{"formula": "Rb2ScInCl6", "sg": "Fm-3m", "xc": "DD-r²SCANH with spin-orbit coupling", "excess of the smallest direct bandgap over the fundamental bandgap at the DD-r2SCANH level [eV]": 0.00}